Computed values

DFT (PBE) gives Au grown on −2%-strained Pd(100) at 330 K and a deposition rate of 0.5 ML/s a terrace barrier of 0.553 eV and a descent barrier of 0.483 eV.
DFT (PBE) gives the Pd(100) surface at 710 K under an incident Pd flux of 100 ML/s a terrace barrier of 0.730 eV.